First-principles data

Q: What does r²SCAN give for Cs₃Mn₂H₉ (P6₃/mmc)?
A: The elastic constant (C11) is 22.3 GPa, the elastic constant (C12) is 10.7 GPa, the elastic constant (C13) is 6.2 GPa, the elastic constant (C33) is 23.3 GPa and the elastic constant (C44) is 6.4 GPa.

Task: estimate the r²SCAN result for La₂Au (I4/mcm).
Answer: volume 31 Å³ per atom

Q: What does r²SCAN+rVV10 give for chalcopyrite zinc tin arsenide?
A: The shear modulus is 35.6 GPa, the Young's modulus is 90.3 GPa, the Poisson ratio is 0.27, the density is 5.55 g/cm³, the hydrostatic bulk modulus is 64.8 GPa and the universal anisotropy index is 0.61.
As measured, it has a Young's modulus of 97.7 GPa and a density of 5.53 g/cm³ (chalcopyrite, pycnometric).

Q: What does r²SCAN give for TiVRh₆ (P4/mmm)?
A: The width of hyperbolic range is 0.00 eV and the mean interband ε2 from 800 to 2500 nm is 55.

Task: estimate the r²SCAN+rVV10 result for Sm2(Se2O5)2(SeO3) (P21/c).
Answer: mean electron effective mass 4.70 electron masses

Task: estimate the r²SCAN result for Ti4Rh3Pd2 (C2/m).
Answer: interband ε2 (3 eV) 24 and interband ε2 (5 eV) 11

Q: What does r²SCAN give for Mg₅Pd (Pmma)?
A: The unscreened plasma energy of free electrons is 6.07 eV, the least unscreened plasma energy over polarisations is 5.82 eV, the lowest plasmon is 10.65 eV, the plasmonic quality −ε1/ε2 at 633 nm is 1.8, the sunlight absorbed by an opaque piece is 17 % and the daylight through a 10 nm film is 27 %.

Task: estimate the r²SCAN+rVV10 result for Sr₄La₂Bi₃O₂ (I4/mmm).
Answer: states at the Fermi level 0.38 per eV per atom